Calculated properties

H interstitial in amorphous In-Sn-O (In:Sn = 5:1), 155-atom cell, configuration 2
functional: HISS
remark: a learned potential made the glass; the activation energy is too high, to judge by measurements on In-Ga-Zn oxides
long-range migration barrier from the deepest site (charge +1): 1.41 eV

amorphous indium gallium oxide with an atomic In:Ga ratio of 1:2, O atom (bonded to 2 In and 1 Ga; 2.97 Å from the defect) at interstitial H (charge -1; as H on metal; nearest metals Ga at 1.7 Å, In at 2.1 Å, Ga at 2.5 Å, Ga at 3.1 Å and Ga at 3.4 Å)
functional: r2SCAN meta-GGA
remark: such values missed their lab check; a learned potential made the glass; usually not the lowest form at this charge
quadrupole coupling C_Q of ¹⁷O: 5.72 MHz
field-gradient asymmetry η: 0.64

fluorinated monoclinic HfO2(-111), with 18.3 F per nm², reaction Hf(acac)3* + F* → Hf vacancy + HfF(acac)3(g) at a top Hf atom (originally bonded to 6 F; already out on the surface, 6.3 Å from its lattice site), in a rebuilt form of the surface, 1.31 nm² cell
functional: rev-vdW-DF2//r2SCAN+rVV10
remark: not checked against measurements; crowded by its periodic images; the surface has many rebuilt forms, and lower ones may exist; the surface is metastable, as it has a lower form
desorption energy of the etch product: 3.35 eV

bare iridium (111) substrate, band of the rock of CH3 bonded to Si (the 3rd highest in wavenumber of 3 such; one mode per cell) at the reacting site before the step Cl* + SiMe3* → SiMe3Cl (earlier: SiMe3Cl dissociates at its bond to Cl), 1.0 nm² per periodic cell
functional: rev-vdW-DF2
remark: not checked against measurements
infrared intensity (per cell, field normal to the surface): 0.0 km/mol

amorphous HfO2 with 6.7 OH per nm², Cl atom (bonded to Nb; Cl-Nb 2.32 Å; one of 3 alike) of intact adsorbed NbCl5, coverage 0.84 per nm²
functional: HSE06 ΔSCF on r2SCAN+rVV10 geometries
remark: not checked against measurements; one small patch, and a learned potential made the glass; a bond of the surface opens
core-level Cl 2p3/2 binding-energy shift (relative to Cl bonded to Nb in gaseous NbCl5, a mean over 5 such atoms): -3.05 eV

Ga₂O₃ in the amorphous phase, O atom (bonded to 3 Ga; 3.22 Å from the defect) at an O vacancy (charge +2; the missing O was bonded to 4 Ga; nearest metals Ga at 2.1 Å, Ga at 2.2 Å, Ga at 2.3 Å, Ga at 2.5 Å and Ga at 3.4 Å)
functional: r2SCAN meta-GGA
remark: such values missed their lab check; a learned potential made the glass
quadrupole coupling C_Q of ¹⁷O: 5.58 MHz
field-gradient asymmetry η: 0.46

an extra Ag atom in fluorosilicate glass (SiOF) with 7% F, charge +1, mean over cells' lowest sites
functional: r2SCAN meta-GGA
remark: the glass is a bond-switching model
Bader charge of Ag: 0.79 e
net spin moment: 0.0 μB

α-cristobalite SiO₂(101) surface with 4.9 single silanol groups per nm², band of the O-H stretch of hydrogen-bonded OH bonded to Si (the lower in wavenumber of 2 such; one mode per cell) at the reacting site after the step O-H* + Hf(OiPr)4 → O-Hf(OiPr)3* + iPrOH, 1.6 nm² per periodic cell
functional: rev-vdW-DF2
remark: such values missed their lab check in r2SCAN+rVV10; the product may have lower forms
harmonic wavenumber: 3097 cm-1

thermal ALD of Rh on Rh(111) from Rh(MeCp)(chd), then chd, doses: 10 Pa for 2 s then 100 Pa for 10 s, with 5 s purges, chd: 1,3-cyclohexadiene
functional: a mean-field microkinetic model on optB88-vdW//rev-vdW-DF2 (worse than guessing on published processes)
remark: this model missed its lab check; the model has no sink for the precursor's carbon, so any that stays limits growth; no growth of Rh, with solid C favoured; that may be false, as this functional puts deposition too far uphill; not yet steady
net Rh growth per cycle (300 °C): 0.00 atoms/nm²

chlorine-terminated Ge(001)-2×1 surface, reaction SiH2(g) + Cl* → SiH2Cl* (insertion in a surface bond) at a surface Sn atom next to Ge, in-plane supercell area 2.56 nm²
functional: RPBE//r2SCAN+rVV10
remark: not checked against measurements; a lower path may exist
activation barrier (from the adsorbed state): 0.34 eV
reverse barrier: 1.92 eV

a single Zr adatom on monolayer h-BN
functional: DFT (PBEsol)
remark: the same calculation in r2SCAN+rVV10 missed its lab check on barriers; a closer site of lower spin may have been missed
hopping diffusion barrier in the easiest direction: 0.339 eV

aqueous conversion of [Ni(CH2N5)2(OH)(H2O)3]⁻ (octahedral, triplet, ligand bound by 2 ring N) to [Ni(CH2N5)2(OH)(H2O)]⁻ (square planar, singlet, ligand bound by 2 ring N), balanced by liquid water; ligand, in any protonation state: 5-aminotetrazolate
functional: r2SCAN-D4/SMD//B3LYP-D4 with no outer waters
remark: not checked against measurements; a species may have a lower form
standard Gibbs energy change at 25 °C: 18.9 kJ/mol

SiBrCl₃* dissociation to SiBrCl₂* and Cl* on C54-phase TiSi₂(131) with mixed Si/Ti termination (indexed with a < b < c)
functional: optB88-vdW//rev-vdW-DF2
remark: not checked against measurements
reaction energy (each species adsorbed separately): -2.56 eV

the reaction H2* → 2 H* on Ru(10-15) precovered with 1.2 cymene per nm², 1.69 nm² cell, cymene: p-cymene
functional: rev-vdW-DF2
remark: this method missed its lab check on clean surfaces' barriers
reverse activation barrier from the separately adsorbed products: 1.10 eV
energy of the transition state relative to the gas-phase reactant: -0.77 eV

amorphous In-Ga-Zn oxide (In:Ga:Zn = 2:1:3), Zn atom (bonded to 4 O at 1.93 to 2.03 Å), defect-free, quenched sample 5
functional: r2SCAN meta-GGA
remark: such values missed their lab check; a learned potential made the glass
quadrupole coupling C_Q of ⁶⁷Zn: 15.3 MHz
field-gradient asymmetry η: 0.65

4H-SiC, complex formed by a C self-interstitial and a C self-interstitial, μ_tot(q = +1) = 1 μB, μ_tot(q = 0) = 0 μB
functional: r2SCAN meta-GGA
remark: such values missed their lab check
relaxation energy (charge +1, from the geometry of charge 0): 0.38 eV
Huang Rhys factor (charge +1, from the geometry of charge 0): 5.0
effective phonon energy (charge +1, along the +1/0 configuration coordinate): 70 meV
relaxation energy (charge 0, from the geometry of charge +1): 0.44 eV
Huang Rhys factor (charge 0, from the geometry of charge +1): 5.3
effective phonon energy (charge 0, along the +1/0 configuration coordinate): 78 meV

monoclinic Hf₀.₇₅Zr₀.₂₅O₂ (P21/c) alloyed with Si at 6.25% of the metal sites, zero external stress, random alloy modelled by one Hf₂₃Zr₇Si₂O₆₄ SQS
functional: r2SCAN+rVV10
effective coordination number of Si: 4.4
mean bond length of Si: 1.722 Å
effective coordination number of Hf: 6.5
mean bond length of Hf: 2.114 Å
effective coordination number of Zr: 6.6
mean bond length of Zr: 2.133 Å

TiN [Fm-3m], randomly placed W atoms on Ti sites, 12.0 per 100 lattice sites, or 24% of the Ti sites, atoms at rest, averaged over directions
functional: LDA + Kubo-Greenwood on PBEsol geometries
residual resistivity: 56.4 μΩ cm
residual resistivity per defect concentration: 4.7 μΩ cm per % of sites

amorphous indium gallium oxide with an atomic In:Ga ratio of 2:1, O atom (bonded to 2 In and 2 Ga; 2.80 Å from the defect) at an O vacancy with one H 4.4 Å away (charge +1; as H on metal; the missing O was bonded to 1 In and 2 Ga; the metals nearest to the vacant site are Ga at 2.1 Å, Ga at 2.5 Å, In at 2.7 Å, In at 3.1 Å and Ga at 3.2 Å)
functional: HSE06 on r2SCAN geometries
remark: such values missed their lab check; a learned potential made the glass
quadrupole coupling C_Q of ¹⁷O: -1.63 MHz

amorphous indium zinc oxide with an atomic In:Zn ratio of 1:1, O atom (of a hydroxyl; neighbours In at 2.13 Å (which has 6 O), In at 2.24 Å (6 O); H at 0.975 Å; 0.98 Å from the defect) at interstitial H (charge +1; as a hydroxyl; nearest metals In at 2.6 Å, In at 2.6 Å, In at 2.8 Å, Zn at 2.9 Å and Zn at 3.1 Å), 1 eV smearing, energy calibration from the experimental ZnO peak position
functional: r2SCAN with a full core hole
remark: not checked against measurements; a learned potential made the glass
peak cross-section of the O K-edge absorption (the only peak): 1.26 Mb

free-standing (101) slab of polar orthorhombic (Pca21) ZrO₂ with 8 cation layers, 1 by 2 cell, polar axis c, positive face gains 3 F⁻ and negative face has as many O swapped out for F per 74 Å² cell
functional: LDA on r2SCAN+rVV10 geometries
remark: not checked against measurements; includes the effect of the field from its faces' net charge; the bare film is only metastable
energy change from the bare film (per pair of charges put on the faces, taking up HF and giving off H2O, negative if favorable): -3.398 eV

a-InGaZnO₄ at a low density of 5.24 g/cm³, O atom (neighbours Ga at 1.83 Å (which has 4 O), Ga at 1.85 Å (4 O), Zn at 1.94 Å (4 O)), pristine structure from quench run 6, 1 eV line broadening, absolute energy scale set by the measured peak of ZnO
functional: LAK with a full core hole on r2SCAN geometries
remark: such values missed their lab check; a learned potential made the glass
onset of the O K-edge absorption (where the cross-section reaches 0.25 Mb): 532.64 eV
centroid of the O K-edge absorption (over 528 to 548 eV): 538.62 eV
peak energy of the O K-edge absorption (the only peak): 536.5 eV

Al₂Au [Fm3̄m, cubic], Co diffusion via vacancies, Al-site substitutional–vacancy pair, vacancy also on the Al site
functional: RPBE on r2SCAN geometries
remark: not checked against measurements; activation energies built on it missed their lab check
migration barrier (in all three dimensions): 1.16 eV
top of the highest hop in which the guest moves (above the lowest guest-vacancy pair): 1.16 eV

CO⁺ + Cr(C₂H₄)(CO)₄ + 2e⁻ fragmentation channel of gas-phase Cr(C₂H₄)(CO)₅ under electron impact
functional: PBE0-D3(BJ)//ωB97X-D3(BJ)
remark: not checked against measurements
thermochemical threshold energy at 0 K: 15.45 eV